GGA-PBEsol run on ZrNbTa2Si4 (Pmmm, no. 47), pressure: 9 GPa finished: longest distance from Si to its first shell of neighbours = 2.970 Å, change in volume = -4.819 %